Within DFT (PBEsol), La<sub>2</sub>PtAl<sub>3</sub> in R-3m, #166 (under 2 GPa) is found to have a density of states within about 0.2 eV of the Fermi level of 0.537 states/eV per atom.